Simulation summary

* Y2ScAlC (space group P4/mmm): r2SCAN elastic tensor component C11 200 GPa, elastic tensor component C12 25.6 GPa, elastic tensor component C13 42.3 GPa, elastic tensor component C33 188 GPa, elastic tensor component C44 75.8 GPa, elastic tensor component C66 62.1 GPa